Computed values

When ThYbB$_4$C$_4$ [P4/m, No. 83] is calculated with r²SCAN, the ΔE$_f$ is -0.5 eV atom⁻¹.
We ran r2SCAN+rVV10 on chalcopyrite copper gallium selenide and found that its ΔE$_f$ is -0.6 eV atom⁻¹. When CuGaSe2 (I-42d) is measured, the formation enthalpy is -316.6 kJ/mol.
We ran HSE on Ni$_4$NaO$_4$F [I4/mmm, No. 139] and found that its theoretical E$_g$ is 4.3 eV.
When Na3TaO4 [P2/c] is calculated with r²SCAN, the bulk modulus B$_0$ is 79 GPa.